DFT results

- Cu₂GaAlO₄ in P3̄m1: PW91 (remark: doubtful) hole mass (harmonic mean over directions) 4.008 m_e